Computed values

At the PBE-D4 level, Cu2(acetylenedicarboxylate)(acetylenedicarboxylate)(difluoropyrazine) shows a CF4 binding strength of 19.9 kJ mol⁻¹, a NF3 binding strength of 16.4 kJ mol⁻¹, a largest included sphere diameter of 6.48 Å and a restricting pore diameter of 5.9 Å. At the r2SCAN+rVV10 level, rhombohedral CdBr2 (space group R-3m) shows a total magnetic moment per atom of 0.00 Bohr magnetons per atom. At the r²SCAN level, a (101) slab of tetragonal MgNa2F4 (space group I4/mmm) shows an E_vac − E_VBM of 7.66 eV. According to RPBE with the computational hydrogen electrode, iridium (111) has an oxygen reduction overpotential of 0.837 V. According to the DFT code (rVV10), the CAN-structured SiO2 molecular sieve under 3 bar at 445 K (binary SF6/N2, y_SF6 = 10%) has an adsorption selectivity S_ads of 1450. According to r2SCAN+rVV10, 2H-SiC (space group P63mc) has a volumetric mass density of 3.23 g cm⁻³, an E_compound − E_competing phases of -319 meV/atom and an atomisation energy per atom of 6.58 eV atom⁻¹. Experiment gives it a density of 3.2 g/cm³ (2H wurtzite, single crystal, X-ray density, X-ray diffraction). Experiment gives SiC (phase not stated) a cohesive energy of 295 kcal/mol (four-coordinate structure). At the r2SCAN+rVV10 level, monoclinic SnIn3Cl5 (space group Pc) shows an E_exf of 14.7 meV/Å^2. According to r²SCAN, TiIrSn (space group F-43m) has a total magnetic moment per atom of 0.32 Bohr magnetons per atom. At the HSE (33% exact exchange) defect energies in mass action level, Be-doped (10^18.5 cm⁻³) GaP alloyed with 24% GaAs and grown at 950 °C with an anion share of 0.5 shows a log10 of the hole concentration in cm⁻³ of 18.43, a log₁₀ of the solute saturation concentration in cm⁻³ of 19.56 and a supersaturation of the dopant of -0.491 eV. According to r²SCAN, rhombohedral Al6C3N2 (space group R-3m) has a total magnetic moment per atom of 0.00 Bohr magnetons per atom. According to r²SCAN, tetragonal SrN2 (space group I4/mmm) has a total magnetic moment per atom of 0.00 Bohr magnetons per atom. According to DD-r2SCANH, hexagonal K2Si4O9 (space group P6_3/m) has a minimum direct energy gap less the fundamental gap with the dielectric-dependent hybrid DD-r²SCANH of 0.38 eV.